As2Sb2SeTe5 (space group Cm)
functional: HSE06@PBE
calculated direct gap Eg,dir: 0.310 eV